{"formula": "SrTiO3 (amorphous)", "case": "reaction Ti-O + H2 → Ti-H + H-O of one molecule with one Ti-O bond, at one 1.84 Å bond picked for a low product, with the attacked Ti bonded to 5 O, and the leaving O to 1 Ti and 4 Sr at angles of 89°, 95°, 105° and 159° to the bond", "xc": "PBE0-D3(BJ) on r²SCAN+rVV10 geometries", "remark": "a learned potential made the glass", "calculated gamma-point energy gap of the simulation cell before exposure to the molecule [eV]": 5.65, "calculated zone-centre energy gap of the cell before the neighbouring molecule reacts [eV]": 5.65}
{"formula": "HfAl2O5 (amorphous)", "case": "reaction Al-O + HCl → Al-Cl + H-O of one molecule with one Al-O bond, for one 1.99 Å Al–O bond chosen for a low-energy transition state, attacked Al bonded to 5 O, leaving O bonded to 2 Al and 1 Hf at 86° and 130° to that bond", "xc": "PBE0-D3(BJ) on r²SCAN+rVV10 geometries", "remark": "a learned potential made the glass; the molecule falls apart with no barrier", "calculated Γ-point band gap of the product supercell [eV]": 6.47}
{"formula": "amorphous SiOCN with 11% H (modelled as Si40O40N18C10H14)", "case": "reaction Si-O + HBr → Si-Br + H-O of one molecule with one Si-O bond, at one 1.67 Å bond picked for a low product, with the attacked Si bonded to 3 O and 1 C, and the leaving O to 2 Si at an angle of 153° to the bond", "xc": "PBE0-D3(BJ) on r²SCAN+rVV10 geometries", "remark": "the glass is a bond-switching model", "calculated gamma-point energy gap of the simulation cell before exposure to the molecule [eV]": 6.46, "calculated zone-centre energy gap of the cell before the neighbouring molecule reacts [eV]": 6.46, "calculated band gap Eg at Γ for the transition structure [eV]": 5.32, "calculated Γ-point band gap of the product supercell [eV]": 6.49}
{"formula": "Si4O5N2 (amorphous)", "case": "reaction Si-N + HCl → Si-Cl + H-N of one molecule with one Si-N bond, one scissile bond of 1.62 Å selected for a low-lying transition state, with 4 N around the target Si and 2 Si around the leaving N, whose other bond is at 142° to it", "xc": "r²SCAN+rVV10", "remark": "a learned potential made the glass", "calculated gamma-point energy gap of the simulation cell before exposure to the molecule [eV]": 3.99, "calculated zone-centre energy gap of the cell before the neighbouring molecule reacts [eV]": 3.99}
{"formula": "ZnSnO3 (amorphous)", "case": "reaction Zn-O + H2 → Zn-H + H-O of one molecule with one Zn-O bond, single representative site, bond length 2.07 Å, nearest neighbors 4 O for the attacked Zn and 3 Zn and 1 Sn for the leaving O, whose other bonds lie at 80°, 109° and 125° to the breaking bond", "xc": "PBE0-D3(BJ) on r²SCAN+rVV10 geometries", "remark": "a learned potential made the glass", "calculated gamma-point energy gap of the simulation cell before exposure to the molecule [eV]": 3.16, "calculated zone-centre energy gap of the cell before the neighbouring molecule reacts [eV]": 3.31}
{"formula": "amorphous GeSe2", "case": "reaction Ge-Se + HF → Ge-F + H-Se of one molecule with one Ge-Se bond, at one 2.4 Å bond picked for a low product, with the attacked Ge bonded to 4 Se, and the leaving Se to 2 Ge at an angle of 79° to the bond", "xc": "PBE0-D3(BJ) on r²SCAN+rVV10 geometries", "remark": "a learned potential made the glass; the highest of 2 saddles", "calculated band gap Eg at Γ for the transition structure [eV]": 2.25}
{"formula": "La2Si2O7 (amorphous)", "case": "reaction Si-O + HF → Si-F + H-O of one molecule with one Si-O bond, for one 1.63 Å Si–O bond chosen for a low-energy transition state, attacked Si bonded to 4 O, leaving O bonded to 1 Si and 2 La at 94° and 133° to that bond", "xc": "PBE0-D3(BJ) on r²SCAN+rVV10 geometries", "remark": "a learned potential made the glass; the molecule splits at another bond first; the attacked bond doesn't fully break", "calculated Γ-point band gap of the product supercell [eV]": 6.96}
{"formula": "In2O3 (amorphous)", "case": "reaction In-O + H2S → In-SH + H-O of one molecule with one In-O bond, one 2.32 Å In–O bond selected for low product energy, attacked In with 5 O neighbours, leaving O with 4 In neighbours at 90°, 105° and 135° to the bond", "xc": "PBE0-D3(BJ) on r²SCAN+rVV10 geometries", "remark": "a learned potential made the glass; the molecule falls apart with no barrier", "calculated Γ-point band gap of the product supercell [eV]": 2.52}
{"formula": "fluorosilicate glass (SiOF) with 7% F (modelled as Si36F8O68)", "case": "reaction Si-O + H2S → Si-SH + H-O of one molecule with one Si-O bond, at one 1.59 Å bond picked as typical, with the attacked Si bonded to 1 F and 3 O, and the leaving O to 2 Si at an angle of 153° to the bond", "xc": "PBE0-D3(BJ) on r²SCAN+rVV10 geometries", "remark": "the glass is a bond-switching model", "calculated gamma-point energy gap of the simulation cell before exposure to the molecule [eV]": 8.41, "calculated zone-centre energy gap of the cell before the neighbouring molecule reacts [eV]": 6.16}
{"formula": "Ta2O5 (amorphous)", "case": "reaction Ta-O + HCl → Ta-Cl + H-O of one molecule with one Ta-O bond, site selected as typical, Ta–O distance 1.93 Å, first shell of 5 O for the attacked Ta and 2 Ta for the leaving O, Ta–O–Ta = 135°", "xc": "r²SCAN+rVV10", "remark": "a learned potential made the glass; the molecule falls apart with no barrier; the attacked bond doesn't fully break", "calculated Γ-point band gap of the product supercell [eV]": 3.54}
{"formula": "densified glassy SiO2", "case": "reaction Si-O + H2 → Si-H + H-O of one molecule with one Si-O bond, one scissile bond of 1.65 Å selected for a low-lying transition state, with 4 O around the target Si and 2 Si around the leaving O, whose other bond is at 123° to it", "xc": "PBE0-D3(BJ) on r²SCAN+rVV10 geometries", "remark": "the glass is a bond-switching model", "calculated gamma-point energy gap of the simulation cell before exposure to the molecule [eV]": 8.34, "calculated zone-centre energy gap of the cell before the neighbouring molecule reacts [eV]": 8.39, "calculated band gap Eg at Γ for the transition structure [eV]": 8.15, "calculated Γ-point band gap of the product supercell [eV]": 8.15}
{"formula": "TiSi2O6 (amorphous)", "case": "reaction Si-O + H2O → Si-OH + H-O of one molecule with one Si-O bond, for cleavage of one 1.64 Å bond chosen for its low final-state energy, with attack on Si bound to 4 O and the leaving O bridging 1 Si and 1 Ti at 140°", "xc": "PBE0-D3(BJ) on r²SCAN+rVV10 geometries", "remark": "a learned potential made the glass", "calculated gamma-point energy gap of the simulation cell before exposure to the molecule [eV]": 5.93, "calculated zone-centre energy gap of the cell before the neighbouring molecule reacts [eV]": 5.45, "calculated band gap Eg at Γ for the transition structure [eV]": 5.97, "calculated Γ-point band gap of the product supercell [eV]": 6.28}